Simulation summary

## PtNO2F6 in Cmmm, orthorhombic, pressure: 3 GPa
r2SCAN+D3(BJ) results
volume: 11.6 Å³ per atom

## Ga4PSb3 in Amm2, orthorhombic
DFT (PBEsol) results
volume: 26.3 Å³ per atom